Calculated properties

In2 N2 Ti3 Zr1 (P3m1) | r²SCAN | bare conduction-electron plasma energy E_p 3.00 eV | minimum unscreened plasma energy over polarizations 2.27 eV | energy of the lowest plasmon mode 14.37 eV | solar energy absorption of an opaque layer 45 % | daylight transmittance of a 10 nm film 23 % | spectral extent of optical hyperbolicity 0.00 eV
La2Ir3GaGe4 (P-4m2) | r²SCAN | bulk resistivity times mean free path along the axis where the product is largest 33.1 ×10⁻¹⁶ Ω m²
kieserite-type NiSeO4·H2O | r²SCAN+U | electron DOS effective mass 0.55 m_0 | conduction band effective density of states N_c at 300 K 1e+19 cm⁻³ | energy separation to the next conduction band of the same spin 0.37 eV | m_h* 4.6 m_0 | hole DOS mass m_dh 5.4 m_0 | effective density of states for holes at T = 300 K 3.1e+20 cm⁻³
K1 Na1 S3 (Cmc21) | HSE06 | computed minimum direct energy gap 2.43 eV | computed SOC-corrected band gap 2.34 eV